Computed values

[r2SCAN+U] Mn₂CrSbO₆ (space group P2₁/c), (101) facet, outermost layer O, subsurface O, O and Mn₂CrSb, from the bulk band edges: EA = 3.6 eV